DFT results

| crystal | space group | case | theory | frequency below which phonons contribute 50% of κ_L [cm^-1] | frequency below which phonons contribute 90% of κ_L [cm^-1] |
|---|---|---|---|---|---|
| RbHoSe2 | R-3m | at 300 K | r2SCAN+rVV10 | 53 | 105 |
| Au3AsS3 | R3c | temp. 300 K | DFT-r2SCAN | 27 | 114 |
| InTaO4 (indium tantalate) | Pnc2 | temp. 600 K | DFT-r2SCAN | 64 | 191 |
| Ga5P3Se2S | Pmm2 | temp. 600 K | DFT-r2SCAN | 55 | 107 |